DFT results

a-In-Ga-O (cation ratio In:Ga = 1:5), Ga atom (bonded to 5 O; 3.51 Å from the defect) at an O vacancy (charge 0; the missing O was bonded to 4 Ga; nearest metals Ga at 1.5 Å, Ga at 2.0 Å, Ga at 2.3 Å, Ga at 2.4 Å and Ga at 3.3 Å); LAK on r2SCAN geometries (remark: such values missed their lab check; a learned potential made the glass); ⁷¹Ga quadrupolar coupling constant C_Q -21.8 MHz
amorphous Ga-Zn oxide (Ga:Zn = 2:1), Ga atom (bonded to 4 O; 2.91 Å from the defect) at interstitial H (charge -1; as H on metal; nearest metals Ga at 1.6 Å, Zn at 1.8 Å, Ga at 2.9 Å, Ga at 3.2 Å and Zn at 3.2 Å); r2SCAN meta-GGA (remark: such values missed their lab check; a learned potential made the glass; usually not the lowest form at this charge); ⁷¹Ga quadrupolar coupling constant C_Q -14.9 MHz; η (EFG) 0.67